DFT results

r2SCAN+rVV10 run on wolframite-type NbGaO4 finished: relative total energy (C2/m phase taken as zero) = -21.46 meV per atom
HSE06 run on BiAgO2 [R-3m, rhombohedral] (remark: doubtful: it includes the strain energy of another functional's geometry) finished: relative total energy (C2/m phase taken as zero) = 51.77 meV per atom
PBEsol+D3(BJ) run on Ga2O3 [R3m] (remark: doubtful: it includes the strain energy of another functional's geometry) finished: relative total energy (C2/m phase taken as zero) = 52.02 meV per atom
LDA run on BeCsAs [P4/nmm, tetragonal] (remark: doubtful: it includes the strain energy of another functional's geometry) finished: relative total energy (C2/m phase taken as zero) = 86.95 meV per atom
vdW-DF-C09 run on AgBO2 [I-42d] (remark: doubtful: it includes the strain energy of another functional's geometry) finished: relative total energy (C2/m phase taken as zero) = -40.18 meV per atom